Calculated properties

Formula  Symmetry  System  Method  Result
In₄Pd₆SnPb  C2/m  -0.5% biaxial strain in the (100) plane  r²SCAN  density of states within about 0.4 eV of the Fermi energy 0.297 states/eV per atom; strain energy 0.425 meV per atom; mean in-plane normal stress in the tension-positive convention -0.726 GPa
Ti3Si4  C2/m  -  GGA-PBEsol  V/N 16.1 A^3/atom